Calculated properties

According to BEEF-vdW on rescaled rev-vdW-DF2 geometries, Ge in place of one Si atom 0.4 Å below the Sc-terminated ScSi(010) surface (axes c < a < b) (remark: the same calculation in rev-vdW-DF2 missed its lab check on pure metals; run without spin, though it may be magnetic; reference state: run without spin, though it may be magnetic) has a segregation energy E_seg with respect to the same type of site at a depth of 5.4 Å (negative if this site is favoured) of -0.18 eV.
At the RPBE on rescaled rev-vdW-DF2 geometries level, one As-for-Al substitution 2.9 Å deep in NiAl(100) with Al termination (remark: the same calculation in rev-vdW-DF2 missed its lab check on pure metals; reference state: run without spin, though it may be magnetic) shows a segregation energy E_seg with respect to the same type of site at a depth of 5.7 Å (negative if this site is favoured) of -0.02 eV.
According to PBEsol on r²SCAN geometries, fluorine interstitial at the I2 intrinsic stacking fault on the (0001) plane in Os (#194) (remark: not checked against measurements) has a segregation energy at the lowest-energy site in the fault (negative = bound) of -2.218 eV.
At the r²SCAN level, Cr substituting for W at the (112) coherent twin boundary in W (#229) (remark: not checked against measurements; the guest's magnetic state differs between sites) shows an E_seg at the site nearest the fault plane, negative for binding of 0.107 eV and a ΔE_seg (most favorable site near the fault, negative = segregation favored) of -0.121 eV.
At the HSE06 on r²SCAN geometries (VASP) level, Ca substituting for B at the (111) coherent twin boundary in BP (#216) (a rotation twin, charge -1) (remark: not checked against measurements; uncertain by about 0.005 eV from the potential step across the fault) shows a dopant segregation energy at the site closest to the fault plane, taken from the side of the polar fault with the lower dopant energy, negative values meaning segregation is favored of -0.038 eV and a minimum segregation energy over sites near the planar fault, for the side of the polar fault on which the defect has the lower energy, negative if bound to the fault of -0.493 eV.
According to PBEsol on rescaled r²SCAN geometries (VASP), O_Ge at the (0001) I3 (T2) stacking fault in Ge (#194) (charge 0) (remark: not checked against measurements) has an E_seg at the site nearest the fault plane, negative for binding of 0.084 eV and a ΔE_seg (most favorable site near the fault, negative = segregation favored) of 0.074 eV.
According to r²SCAN, O substituting for C at the (111) coherent twin boundary in C (#227) (charge 0) (remark: not checked against measurements) has an E_seg at the site nearest the fault plane, negative for binding of -0.066 eV, a ΔE_seg (most favorable site near the fault, negative = segregation favored) of -0.229 eV and a change in fault energy per 1% of sites, estimated for a dilute random solid solution of -6.7 mJ/m².
According to RPBE on rescaled rev-vdW-DF2 geometries, W substituting for one Si atom in the top layer of Si/Ti-terminated Ti₅Si₃(0001) (remark: the same calculation in rev-vdW-DF2 missed its lab check on pure metals; reference state: run without spin, though it may be magnetic) has a segregation energy E_seg with respect to the same type of site at a depth of 5.1 Å (negative if this site is favoured) of -0.07 eV.
At the r²SCAN level, Ga_Zn at the ISF on the (111) plane in ZnS (#216) (charge +1) (remark: not checked against measurements) shows a dopant segregation energy at the site closest to the fault plane, taken from the side of the polar fault with the lower dopant energy, negative values meaning segregation is favored of 0.007 eV and a minimum segregation energy over sites near the planar fault, for the side of the polar fault on which the defect has the lower energy, negative if bound to the fault of -0.005 eV.